{"compound": "LiMnTe2", "space_group": "Pnnm", "method": "DFT-r2SCAN", "D_calc [g/cm3]": 5.44, "cohesive energy [eV per atom]": 3.06, "total density of states (TDOS) at EF [per eV per atom]": 0.183}
{"compound": "LiScZr2S6", "space_group": "P-31m", "method": "r2SCAN+rVV10", "D_calc [g/cm3]": 3.32, "decomposition energy (negative if stable) [meV per atom]": 20, "cohesive energy [eV per atom]": 5.50}
{"compound": "CaSi2CN2", "space_group": "Cmc21", "method": "DFT-r2SCAN", "D_calc [g/cm3]": 3.30, "cohesive energy [eV per atom]": 5.73}
{"compound": "La2NiVO6", "space_group": "P21/c", "method": "r2SCAN+U", "D_calc [g/cm3]": 6.72, "decomposition energy (negative if stable) [meV per atom]": 1}
{"compound": "CuTaO3", "space_group": "C2/m", "method": "DFT-r2SCAN", "D_calc [g/cm3]": 7.07, "decomposition energy (negative if stable) [meV per atom]": 40, "cohesive energy [eV per atom]": 6.35}
{"compound": "Zr2Mn4BeN2", "space_group": "Ama2", "method": "r2SCAN+rVV10", "D_calc [g/cm3]": 6.36, "decomposition energy (negative if stable) [meV per atom]": 83, "cohesive energy [eV per atom]": 5.22, "total density of states (TDOS) at EF [per eV per atom]": 0.31}
{"compound": "V4O3F2", "space_group": "P-3m1", "method": "r2SCAN+U+rVV10", "D_calc [g/cm3]": 5.02, "decomposition energy (negative if stable) [meV per atom]": 44}
{"compound": "CeThC", "space_group": "P4/nmm", "method": "DFT-r2SCAN", "D_calc [g/cm3]": 8.77, "cohesive energy [eV per atom]": 6.09, "total density of states (TDOS) at EF [per eV per atom]": 0.858}
{"compound": "NaMn2SbPo", "space_group": "I41md", "method": "DFT-r2SCAN", "D_calc [g/cm3]": 5.38, "decomposition energy (negative if stable) [meV per atom]": 20, "cohesive energy [eV per atom]": 2.90}
{"compound": "CaNi2GaO6", "space_group": "C2/m", "method": "r2SCAN+rVV10", "D_calc [g/cm3]": 4.66, "decomposition energy (negative if stable) [meV per atom]": 26, "cohesive energy [eV per atom]": 5.00}
{"compound": "(NH4)2HAsO4", "space_group": "P21/c", "method": "r2SCAN+rVV10", "D_calc [g/cm3]": 2.09, "decomposition energy (negative if stable) [meV per atom]": 8, "cohesive energy [eV per atom]": 3.67, "experiment": "density 1.989 g/cm³ (298 K)"}
{"compound": "LiAg2PS4", "space_group": "I-42m", "method": "DFT-r2SCAN", "D_calc [g/cm3]": 3.72, "cohesive energy [eV per atom]": 3.33}
{"compound": "cobalt disilicide", "space_group": "Cmce", "method": "DFT-r2SCAN", "D_calc [g/cm3]": 5.21, "decomposition energy (negative if stable) [meV per atom]": 61, "cohesive energy [eV per atom]": 5.03, "total density of states (TDOS) at EF [per eV per atom]": 0.23, "experiment": "CoSi2 (C1, Fm-3m): density 4.98 g/cm³; CoSi2 (Fm-3m): cohesive energy 341.1 kcal/mol (latent heat of sublimation)"}
{"compound": "CaBe2Ge2-type CeIr2Si2", "method": "DFT-r2SCAN", "D_calc [g/cm3]": 11.32, "cohesive energy [eV per atom]": 6.64, "total density of states (TDOS) at EF [per eV per atom]": 0.62}
{"compound": "Ni2BeGaGe", "space_group": "P3m1", "method": "DFT-PBEsol", "D_calc [g/cm3]": 7.32, "total density of states (TDOS) at EF [per eV per atom]": 0.26}
{"compound": "Sc2Zr3N6", "space_group": "C2/m", "method": "DFT-r2SCAN", "D_calc [g/cm3]": 5.28, "cohesive energy [eV per atom]": 6.79}
{"compound": "KAgO", "space_group": "Cmc21", "method": "DFT-r2SCAN", "D_calc [g/cm3]": 3.64, "decomposition energy (negative if stable) [meV per atom]": 65, "cohesive energy [eV per atom]": 3.01, "experiment": "KAgO (tetragonal, I-4): density 4.04 g/cm³ (X-ray density)"}
{"compound": "Lu2MgTiO6", "space_group": "C2/m", "method": "DFT-r2SCAN", "D_calc [g/cm3]": 8.00, "decomposition energy (negative if stable) [meV per atom]": 90, "cohesive energy [eV per atom]": 6.68}
{"compound": "RuBr2Cl6", "space_group": "P-1", "method": "DFT-r2SCAN", "D_calc [g/cm3]": 2.91, "decomposition energy (negative if stable) [meV per atom]": 0, "cohesive energy [eV per atom]": 2.30}
{"compound": "trigonal selenium", "space_group": "P3121", "method": "DFT-PBE", "D_calc [g/cm3]": 4.38, "decomposition energy (negative if stable) [meV per atom]": 7, "cohesive energy [eV per atom]": 2.62, "experiment": "density 4.79 g/cm³ (α, blue, hexagonal, 293 K), cohesive energy 227.2 kJ/mol (standard enthalpy of atomization)"}
{"compound": "Li2CuAs", "space_group": "F-43m", "method": "DFT-PBE", "D_calc [g/cm3]": 4.71, "cohesive energy [eV per atom]": 2.91}
{"compound": "Li3Mn2Cr3Se8", "space_group": "P-3m1", "method": "r2SCAN+rVV10", "D_calc [g/cm3]": 5.20, "decomposition energy (negative if stable) [meV per atom]": 26, "cohesive energy [eV per atom]": 3.84}
{"compound": "RbCu2Br3", "space_group": "Cmcm", "method": "r2SCAN+rVV10", "D_calc [g/cm3]": 4.62, "decomposition energy (negative if stable) [meV per atom]": 5, "cohesive energy [eV per atom]": 3.15}
{"compound": "BaLaCu4O8", "space_group": "I-4", "method": "DFT-r2SCAN", "D_calc [g/cm3]": 6.20, "decomposition energy (negative if stable) [meV per atom]": 25, "cohesive energy [eV per atom]": 4.79, "total density of states (TDOS) at EF [per eV per atom]": 0.20}